DFT results

H–Zn pair (neutral atoms, isolated), lowest-energy electronic solution found, head-on encounter, energy as ECM | scalar-relativistic MP2 (remark: not checked against measurements) | distance of closest approach at 1 eV: 1.153 Å | distance of closest approach at 3 eV: 1.036 Å | distance of closest approach at 10 eV: 0.846 Å | distance of closest approach at 30 eV: 0.637 Å | distance of closest approach at 100 eV: 0.4286 Å | distance of closest approach at 300 eV: 0.2843 Å
Ta(NtBu)(NEt2)3 adsorbed on hydroxylated anatase TiO2(001), with 4.7 terminal OH per nm², coverage 0.39 per nm², intact | r2SCAN+rVV10 (remark: the real surface's reconstruction is left out; at best metastable, as a reacted form is lower in r2SCAN+rVV10) | substrate deformation energy E_def,sub: 0.31 eV | distortion energy of the adsorbate, E_dist,ads: 0.28 eV | adsorbate-slab interaction energy, excluding deformation energies: -2.00 eV | change in nonlocal dispersion energy on adsorption: -0.90 eV
Sc at the Mo Σ3 (112) symmetric tilt GB with [1-10] tilt axis (bcc), solute at the Mo site with the most free volume, 1 atom per 0.73 nm² | r2SCAN (remark: this method missed its lab check) | energy change on moving the solute from a substitutional site in bulk Mo to the segregation site: 0.00 eV
clean (2 × 1) Si(001) surface, band of the bend of SiH bonded to Ge and two Si (2 modes per cell) at the reacting site after the step SiH3CH3(g) → SiH2CH3* + H* (at the two atoms of one dimer (bare Si and bare Ge)), cell area 2.4 nm² | r2SCAN+rVV10 (remark: not checked against measurements; this method's intensities are noisy on Si and Ge, and weak ones by twofold or more; the product may have lower forms) | infrared intensity I⊥ (per cell, field perpendicular to the surface plane): 0.6 km/mol